First-principles data

Task: estimate the r2SCAN+rVV10 result for monoclinic RbCoNpS3 (space group No. 11).
Answer: volume 25.9 Å³/atom

Task: estimate the r2SCAN+rVV10 result for hexagonal AcTeF (space group No. 187).
Answer: mean Bader basin volume (Ac) 23.6 Å³, mean Bader basin volume (Te) 42.0 Å³ and mean Bader basin volume (F) 13.3 Å³

Task: estimate the r2SCAN result for monoclinic NaInCr2O8·2H2O (space group No. 12).
Answer: bulk over shear modulus 2.16, longitudinal sound speed 4.70 km/s, transverse sound speed 2.52 km/s, mean sound speed 2.81 km/s, Debye temperature 372 K and minimum lattice thermal conductivity 1.1 W/(m K)

Task: estimate the r2SCAN result for tetragonal SrCu2Ga2 (space group No. 129).
Answer: nearest neighbours (Cu–Ga) 2.46 Å and nearest neighbours (Sr–Cu) 3.28 Å

Task: estimate the r2SCAN result for monoclinic TlLa2NpO8 (space group No. 10).
Answer: electron mass (along a) 1.7 m_e

Task: estimate the r2SCAN result for Ca2MgIr3Si4 (space group P-4m2).
Answer: colour CIELAB (L*) 79, colour CIELAB (a*) 7, colour CIELAB (b*) 10 and colour CIELAB (C*) 12

Task: estimate the r2SCAN result for MgIrIn4 (space group Pmma).
Answer: states at the Fermi level 0.30 per eV per atom

Q: What does r2SCAN+rVV10 give for orthorhombic GaBi (space group No. 69)?
A: The mean Bader basin volume (Ga) is 19.4 Å³ and the mean Bader basin volume (Bi) is 32.0 Å³.

Q: What does r2SCAN shifted to the HSE06 gap give for monoclinic KSrPuO4 (space group No. 8)?
A: The refractive index at 589 nm (along c) is 1.91, the refractive index at 589 nm (along b) is 1.98 and the refractive index at 589 nm (perpendicular to the bc plane) is 2.02.

Task: estimate the r2SCAN result for rhombohedral LaRhIr2 (space group No. 166).
Answer: computed band gap with spin-orbit coupling 0.00 eV

Task: estimate the r2SCAN+rVV10 result for triclinic C4H16N2O10 (space group No. 2).
Answer: hole mass (along a) 13 m_e

Task: estimate the r2SCAN result for monoclinic ScPd2Au6 (space group No. 12).
Answer: shear modulus 39.9 GPa, Young's modulus 110 GPa, Poisson ratio 0.38, density 15.6 g/cm³, hydrostatic bulk modulus 151 GPa and universal anisotropy index 0.65

Task: estimate the r2SCAN result for tetragonal ZrPd6Sn (space group No. 123).
Answer: shear modulus 73.3 GPa, Young's modulus 193 GPa, Poisson ratio 0.32, density 11 g/cm³, hydrostatic bulk modulus 174 GPa and universal anisotropy index 0.26

Task: estimate the r2SCAN result for La5Pd2O12 (space group C2/m).
Answer: plasma frequency 0.73 eV, rms Fermi velocity 0.91 ×10⁵ m/s, resistivity times mean free path 90.9 ×10⁻¹⁶ Ω m², lowest plasma frequency 0.48 eV, highest plasma frequency 0.91 eV and resistivity times mean free path along best axis 62.1 ×10⁻¹⁶ Ω m²

Task: estimate the r2SCAN result for Zr2PdAl6 (space group P-3m1).
Answer: mean Bader charge (Zr) 1.26 e, mean Bader charge (Pd) -2.75 e and mean Bader charge (Al) 0.04 e

Q: What does r2SCAN give for hexagonal Gd3Ag3GeSi2 (space group No. 189)?
A: The states at the Fermi level is 0.097 per eV per atom.

Q: What does r2SCAN give for monoclinic Ca4PdAu (space group No. 15)?
A: The volume is 29.4 Å³/atom.

Task: estimate the GW (G0W0@r2SCAN) result for monoclinic BaMo2O4(PO4)2 (space group No. 14).
Answer: computed band gap 5.60 eV

Q: What does r2SCAN give for monoclinic Sr2Mg3Si4 (space group No. 12)?
A: The elastic constant (C46) is 3.0 GPa.

Q: What does r2SCAN give for orthorhombic FePt2Cu (space group No. 47)?
A: The elastic constant (C44) is 114 GPa, the elastic constant (C55) is 64.5 GPa and the elastic constant (C66) is 110 GPa.

Q: What does r2SCAN+rVV10 give for monoclinic LiTlAgCl5 (space group No. 15)?
A: The energy above hull is 36 meV/atom, the cohesive energy is 2.85 eV/atom, the density is 4.24 g/cm³ and the formation energy with spin-orbit coupling is -1.122 eV/atom.

Q: What does r2SCAN give for tetragonal V3CrFe2 (space group No. 123)?
A: The unscreened plasma energy of free electrons is 4.55 eV, the least unscreened plasma energy over polarisations is 4.43 eV, the lowest plasmon is 16.05 eV, the sunlight absorbed by an opaque piece is 43 %, the daylight through a 10 nm film is 18 % and the width of hyperbolic range is 0.00 eV.

Q: What does r2SCAN give for hexagonal CaRh2Zn3 (space group No. 191)?
A: The plasma frequency is 3.83 eV, the rms Fermi velocity is 5.56 ×10⁵ m/s, the resistivity times mean free path is 20.3 ×10⁻¹⁶ Ω m², the lowest plasma frequency is 2.47 eV, the highest plasma frequency is 5.64 eV and the resistivity times mean free path along best axis is 10.6 ×10⁻¹⁶ Ω m².

Task: estimate the r2SCAN result for rhombohedral Sc4Co2Rh (space group No. 166).
Answer: elastic constant (C11) 145 GPa, elastic constant (C12) 51.2 GPa, elastic constant (C13) 62.7 GPa, elastic constant (C33) 124 GPa, elastic constant (C44) 64.2 GPa and elastic constant (C14) 24.8 GPa

Task: estimate the r2SCAN result for orthorhombic CaCuIn4 (space group No. 63).
Answer: mean Bader basin volume (Ca) 15.3 Å³, mean Bader basin volume (Cu) 17.6 Å³ and mean Bader basin volume (In) 26.4 Å³

Task: estimate the r2SCAN+rVV10 result for rhombohedral Y8Te4Se3S (space group No. 166).
Answer: interband ε2 (3 eV) 3.6 and interband ε2 (5 eV) 7.7

Task: estimate the r2SCAN result for monoclinic Ca5Ag2Sn5 (space group No. 12).
Answer: interband ε2 (0.5 eV) 37, interband ε2 (0.75 eV) 24, interband ε2 (1 eV) 22, interband ε2 (1.25 eV) 15, interband ε2 (1.5 eV) 10 and interband ε2 (2 eV) 15

Task: estimate the r2SCAN result for Ca2ZrIr3 (space group P63/mmc).
Answer: formation energy -0.64 eV/atom

Q: What does r2SCAN give for orthorhombic Y2Au3Al5 (space group No. 72)?
A: The states at Fermi level with spin-orbit coupling is 0.35 per eV per atom.

Q: What does r2SCAN give for monoclinic Ge2P2S6 (space group No. 14)?
A: The formation energy is -0.27 eV/atom.

Q: What does r2SCAN+rVV10 give for SnN2S2 (space group C2/m)?
A: The field gradient Vzz (S) is -5.10 ×10²¹ V/m², the field gradient's asymmetry (S) is 0.02, the quadrupole coupling size (S) is 8.55 MHz and the highest NQR line (S) is 4.28 MHz.

Task: estimate the r2SCAN result for monoclinic K3Na2LiPoO6 (space group No. 9).
Answer: mean Bader charge (K) 0.83 e, mean Bader charge (Na) 0.86 e, mean Bader charge (Li) 0.88 e, mean Bader charge (Po) 2.89 e and mean Bader charge (O) -1.33 e